Q: What does PBEsol give for Eu10MgCd (space group I4/mmm, #139)?
A: The volume per atom is 35 A^3/atom.

Task: estimate the HSE06 result for Zn3SeC3 (space group P-6m2, #187).
Answer: volume per atom 13 A^3/atom

Measurements on MnNi3 (Pm-3m) find an ordered moment of 3.2 μB (for Mn, ordered alloy).
Q: What does revTPSS give for L12 MnNi3 (space group Pm-3m)?
A: The mean density of states in a window of roughly ±0.2 eV centred on EF is 0.831 states/eV per atom, the mean magnitude of the group velocity on the Fermi surface is 2.740 10⁵ m/s, the near-EF spin polarization is 5.60 % and the maximum local spin moment is 3.204 Bohr magnetons.

Q: What does r²SCAN+SOC give for KTlH2Cl4 (space group I422, #97)?
A: The volume per atom is 24 A^3/atom.

Q: What does HSE06 give for CuHg2AlTe4 (space group I-4, #82)?
A: The average electron effective mass is 0.07 m₀.

Task: estimate the SevenNet-0 (machine-learned potential) result for CrRh2Pt (space group C2/m).
Answer: volume per atom 14 A^3/atom

Task: estimate the r2SCAN result for Cu4Al3 (space group Immm, #71).
Answer: mean density of states in a window of roughly ±0.2 eV centred on EF 0.181 states/eV per atom

Task: estimate the PET-OMat-S (machine-learned potential) result for CdHg2ZnTe4 (space group Amm2, #38).
Answer: bulk elastic modulus 35 GPa

Q: What does SevenNet-0 (machine-learned potential) give for LaRu2AsP (space group I4mm, #107)?
A: The formation energy is -1.0 eV/atom.

Task: estimate the PBEsol result for Al4Se3O2 (space group C2/m, #12).
Answer: frequency of the lowest Γ-point optical mode (negative values denote imaginary frequencies) 63.45 cm^-1

Task: estimate the r2SCAN result for Al3BNP3 (space group Cm) (at 4 GPa).
Answer: volume per atom 15 A^3/atom

Q: What does PBEsol give for Mg4Zn3Ga (space group P4/mmm, #123)?
A: The formation energy is -0.1 eV/atom.

Task: estimate the PBEsol result for Sn4SSe3 (space group Pmmm, #47).
Answer: frequency of the lowest Γ-point optical mode (negative values denote imaginary frequencies) -61.17 cm^-1

Task: estimate the r2SCAN result for YScCu2O2Se2 (space group P4mm, #99).
Answer: calculated bandgap energy 1.4 eV

Task: estimate the PBEsol result for TaNb3AsBi3 (space group Pmm2) (+1.2% uniaxial strain along [010]).
Answer: frequency of the lowest Γ-point optical mode (negative values denote imaginary frequencies) 42.20 cm^-1

Q: What does PBEsol give for V2Ru3 (space group I4/mmm)?
A: The formation energy is -0.1 eV/atom.

Task: estimate the DD-r²SCANH result for Au3NbSe2Te2 (space group Cmm2, #35) (cell parameters taken from Ag3NbSe2Te2).
Answer: calculated direct band gap 2.043 eV

Task: estimate the BEEF-vdW result for PbTi2O5 (space group Pmmn, #59).
Answer: formation energy -2.7 eV/atom

Task: estimate the SOGGA result for NiAl2 (space group Fm-3m).
Answer: frequency of the lowest Γ-point optical mode (negative values denote imaginary frequencies) 283.0 cm^-1

Q: What does PBEsol give for K2Li3I5 (space group C2/m, #12) (+5.4% [001]/[010] shear strain)?
A: The strain energy is 2.237 meV per atom and the τ is 0.397 GPa.

Q: What does r2SCAN give for Ag2InAlSe4 (space group I-4, #82)?
A: The calculated bandgap energy is 1.0 eV.

Q: What does HSE12s give for Pb5SSe4 (space group C2/m, #12) (remark: doubtful)?
A: The average electron effective mass is 0.15 m₀.

Task: estimate the r²SCAN+rVV10 result for Sn2Ge2STe2Se (space group Pm, #6) (remark: without LO-TO splitting).
Answer: highest Γ-point phonon frequency 260 cm^-1

Q: What does r2SCAN give for Ru4RhPt (space group P-6m2)?
A: The basal-plane ρe-ph at 300 K is 11.29 micro-ohm cm, the c-axis resistivity due to electron-phonon scattering at 300 K is 17.14 micro-ohm cm, the λ is 0.538 and the electron mean free path λ (300 K) is 4.753 nm.

Q: What does PET-OMat-S (machine-learned potential) give for MgRh2 (space group Fd-3m, #227)?
A: The frequency of the lowest Γ-point optical mode (negative values denote imaginary frequencies) is 38.11 cm^-1.

Task: estimate the HSE06 result for SbGaPAs (space group R3m, #160).
Answer: formation energy 0.0 eV/atom

Task: estimate the TM result for Ti2TaNb3 (space group Cmmm, #65).
Answer: mean density of states in a window of roughly ±0.2 eV centred on EF 1.777 states/eV per atom

Task: estimate the MACE-MPA-0 (machine-learned potential) result for Pb2ZnSnTe4 (space group R-3m, #166).
Answer: formation energy -0.3 eV/atom

Task: estimate the HSE06 result for Ti3Zn2Al (space group P4/mmm, #123).
Answer: frequency of the lowest Γ-point optical mode (negative values denote imaginary frequencies) 113.0 cm^-1

Q: What does evGW@r²SCAN give for LiCuAl2Te4 (space group I-4, #82)?
A: The calculated bandgap energy is 2.8 eV.

Task: estimate the HSE06 result for Hf2WAl3 (space group R-3m, #166) (-1.5% [0001] uniaxial strain).
Answer: frequency of the lowest Γ-point optical mode (negative values denote imaginary frequencies) 106.6 cm^-1

Task: estimate the HSE06+BSE result for Li4OBrI (space group I4mm, #107).
Answer: exciton binding energy (lowest direct state) 0.604 eV, lowest dipole-allowed exciton energy 4.859 eV and n_BSE(589 nm) 2.090